Calculated properties

crystal & symmetry & case & method & remark & energy relative to the R3c ordering [meV atom⁻¹] \\
\hline
ZnPbO3 & R32 & R32 order with 57% unlike pairs & r²SCANh & doubtful: it includes the strain energy of another functional's geometry & 11.25 \\